HSE06 predicts that Mn on Ga's site next to Si on Ga's site in wurtzite GaN (P63mc) (charge 0, spin 5/2, about Cs symmetry, nucleus: Ga with 4 N at 1.90 to 1.96 Å, 3.19 Å from the atom with the most spin, mean of 2 alike) (remark: the isotropic part lacks core polarization) has a gallium-69 contact hyperfine constant of 8.59 MHz and an axial hyperfine coupling constant b of ⁶⁹Ga (with A∥ = a + 2b) of 0.59 MHz.